Cu2 S1 (Cmcm, orthorhombic), (011)-oriented surface by DFT (r2SCAN) → work function 4.65 eV
HfAu9 (C2/m), (20-1) surface by DFT (r2SCAN) → work function 4.96 eV
LaAgPb2 (P4/mmm), (111) surface by DFT (r2SCAN) → work function 3.53 eV
C1 Ge1 La3 (Pnma, orthorhombic), (001)-oriented surface by DFT (r2SCAN) → work function 2.26 eV
Cu1 Li2 Zn1 (Fm-3m, cubic), (311)-oriented surface by DFT (r2SCAN) → work function 3.20 eV
PtAg2 (Cmcm), (001) surface by r²SCAN+rVV10 → work function 5.00 eV
B2 TiCo, (211)-oriented surface by DFT (r2SCAN) → work function 3.67 eV
MoB2 (P63/mmc), (20-21) surface by DFT (r2SCAN) → work function 4.38 eV
Al1 Ge1 Ru2 (Fm-3m, cubic), (211)-oriented surface by DFT (r2SCAN) → work function 4.51 eV
N5 Ta4 Ti1 (R-3m, rhombohedral), (01-12)-oriented surface by DFT (r2SCAN) → work function 3.93 eV
As33 Ga38 (P-4m2, tetragonal), (001)-oriented surface by r²SCAN+rVV10 → work function 4.56 eV
Fe1 Ga1 (Pnma, orthorhombic), (100)-oriented surface by DFT (r2SCAN) → work function 4.30 eV
FeNiPt2 (P4/mmm), (212) surface by DFT (r2SCAN) → work function 4.82 eV
KZr2N2Se2 (R-3m), (01-15) surface by DFT (r2SCAN) → work function 4.94 eV
As2 Co2 Ga9 Li1 Ni6 (P2/m, monoclinic), (001)-oriented surface, spin-unpolarized by DFT (PBEsol) → work function 4.55 eV
AcSnGe (Cmcm), (151) surface by DFT (r2SCAN) → work function 3.01 eV
Al1 Hg1 Mg1 (P-3m1, trigonal), (0001)-oriented surface by DFT (r2SCAN) → work function 4.25 eV
Ca1 Ni1 Zn2 (Cmcm, orthorhombic), (010)-oriented surface, spin-unpolarized by DFT (r2SCAN) → work function 2.50 eV
B2 Ni7 Sc3 (Cmmm, orthorhombic), (151)-oriented surface, spin-unpolarized by DFT (r2SCAN) → work function 4.25 eV
Al1 Cu2 Pt4 Zn1 (P4/mmm, tetragonal), (111)-oriented surface by DFT (r2SCAN) → work function 4.76 eV
As1 Cu6 (P63/m, hexagonal), (11-21)-oriented surface by DFT (r2SCAN) → work function 4.59 eV
S1 Sc3 Te1 (P21/m, monoclinic), (101)-oriented surface by DFT (r2SCAN) → work function 3.29 eV
Nb2 O3 (P4/mmm, tetragonal), (110)-oriented surface by DFT (r2SCAN) → work function 3.93 eV
Ga1 Ni1 Pr1 (Pnma, orthorhombic), (211)-oriented surface, spin-unpolarized by DFT (r2SCAN) → work function 3.27 eV